{"compound": "α-quartz SiO2", "space_group": "P3_221", "system": "O_i, spin state with total moment 1 μB for defect charge -1 and 0 μB for defect charge -2, metastable form of the defect at charge -2", "method": "DD-r2SCAN", "remark": "other motions may carry the capture; one vibration describes it poorly; such barriers missed their lab check, and real ones can be far lower", "Marcus activation energy for electron capture by the defect in charge state -1 [eV]": 0.41}
{"compound": "monoclinic HfO2", "system": "Re_Hf, net magnetization 1 μB (q = +2), 2 μB (q = +1)", "method": "HSE06", "remark": "the host also self-traps holes; such barriers missed their lab check, and real ones can be far lower", "Marcus activation energy for hole capture by the defect in charge state +1 [eV]": 0.19}